| formula | symmetry | system | method | remark | result | measured |
|---|---|---|---|---|---|---|
| Si2CGe | P-4m2 | +2% [110] uniaxial strain | PBEsol | doubtful | N(E) within ~0.2 eV of EF 0.098 states/eV per atom | - |
| silver antimony selenide | P3m1 | - | r2SCAN | - | calculated energy gap 0.66 eV | AgSbSe2 (Fm-3m): band gap = 0.58 eV (298 K) |
| vacancy-ordered double perovskite cesium hexachloroplumbate(IV) | - | - | PW91 | - | calculated energy gap 1.44 eV | - |
| KCu2PBr | I4mm | at p = 2 GPa | PET-OMat-S (machine-learned potential) | - | atomic volume 20.8 Å³ per atom | - |
| cubic PbVO3 | Pm-3m | - | LDA+U | - | N(E) within ~0.2 eV of EF 0.292 states/eV per atom; spin polarisation of the electronic states near the Fermi level 100 % | - |
| cubic barium tin oxide | Pm-3m | at p = 4 GPa | PBE | - | mass per unit volume 7.133 g/cm^3; mean nearest-neighbour distance 2.240 Å; ⟨d⟩ from the Sn site to its 6 NNs 2.068 Å | BaSnO3 (cubic, Pm-3m) at ambient pressure: density = 7.24 g/cm³ (298 K) |
| Fe7O8 | R-3m | -3% [0001] uniaxial strain | PBEsol | doubtful | magnetic moment 0.28 μ_B/atom | - |
| Na4Tl2Fe3O6 | C2/c | - | PBE+U | - | largest local spin magnetic moment μ_spin 3.690 μ_B | - |